Computed values

r2SCAN meta-GGA run on B2 AlCo in #221 finished: surface energy weighted by Wulff facet area fractions = 2.45 J/m², flatness of the equilibrium crystal shape = 1, Wulff shape elongation = 1, ECS sphericity = 0.94, energy of formation of a 5 nm nanocrystal = -0.315 eV per atom
r2SCAN meta-GGA run on V5O9 in P-1 finished: surface energy weighted by Wulff facet area fractions = 0.75 J/m², percentage of total facet area from the dominant form in the equilibrium morphology = 21 %, flatness of the equilibrium crystal shape = 1.14, Wulff shape elongation = 1.18, ECS sphericity = 0.89, energy of formation of a 5 nm nanocrystal = -2.486 eV per atom